DFT results

* Mo3SnS7Te (P3m1): DFT-LDA density of states within about 0.4 eV of the Fermi level 0.106 states/eV per atom
* CdCl2-type cobalt chloride: DFT-LDA largest spin moment on one atom 2.378 μB [experimental value: ordered moment 3 μB (rhombohedral, for Co, neutron diffraction)]
* SrZnOTe (Cmc21), (100) surface, 10.6 Å film: r2SCAN meta-GGA surface energy 0.53 J/m2
* PuP (plutonium monophosphide) (Fm3̄m), As-for-P substitution, 1 of 16 replaced: HSE06 hybrid DFT net spin moment of the cell 79.2 μB, largest spin moment on one atom 4.915 μB
* Pd14AuBi (P4/mmm), neutral Pd vacancy (site 1 of 5), 32-atom cell, from the pure elements: r²SCAN+SOC formation energy 1.16 eV
* intermetallic V₂MnCo₉ (P4/mmm): DFT (PBEsol) elastic constant C13 192.8 GPa, elastic constant C33 420.8 GPa, elastic constant C44 218.2 GPa, largest spin moment on one atom 1.913 μB, Poisson's ratio (Hill average) 0.240
* intermetallic LaAuCu₄ (F4̄3m), Ag-for-Au substitution, 1 of 4 replaced: r²SCAN+SOC density of states within about 0.4 eV of the Fermi level 0.445 states/eV per atom
* BaPbHf₂O₆ (barium lead hafnium oxide) (Amm2), Ga-for-Pb substitution, 1 of 4 replaced: DFT (PBEsol) net spin moment of the cell 1 μB, largest spin moment on one atom 0.214 μB
* MoNiSrBaO₆ (F4̄3m): DFT-LDA (remark: doubtful: it includes the strain energy of another functional's geometry) energy of mixing from Ba2NiMoO6 and Sr2NiMoO6 in the Fm-3m structure 7.594 meV/atom
* Mn₂Rh₃Sb (manganese rhodium antimonide) (P3̄m1), (112̄0) face, 8.7 Å thick film: HSE06 hybrid DFT work function 4.62 eV
* Mg2SiO4 (P-3m1), Cu substituting for Mg (site 2 of 2), 1 in 12: DSH computed widest gap near the Fermi level 8.668 eV, computed gap between filled and empty levels 8.668 eV, net spin moment of the cell 1 μB, largest spin moment on one atom 0.895 μB [experimental value: undoped Mg2SiO4 (forsterite, Pnma): band gap 8.7 eV (300 K, normal-incidence specular reflectance)]
* Sc₄InN₃ (scandium indium nitride) (P6₃/mmc), Zr-for-Sc substitution (3-fold site), 1 of 24 replaced: DFT (PBEsol) density of states within about 0.4 eV of the Fermi level 0.270 states/eV per atom
* intermetallic Ta₃Nb₄Rh (P4/mmm), (110) face, 11.5 Å thick film: DFT (PBEsol) surface energy 2.53 J/m2
* La₃FeC₃ (lanthanum iron carbide) (Cmcm): PET-OMat-S (machine-learned potential) bulk modulus 81 GPa
* GaIn₂Te₂Se (I4mm), neutral Te vacancy (next to 1 Ga and 5 In), 30-atom supercell, referenced to the pure elements: DFT-LDA (remark: doubtful: it includes the strain energy of another functional's geometry) formation energy 1.53 eV
* intermetallic BaMg₆Sn₂ (P4/mmm), neutral Sn on the Mg site (14-fold site), calculated in a cell of 36 atoms: r2SCAN meta-GGA density of states within about 0.4 eV of the Fermi level 0.317 states/eV per atom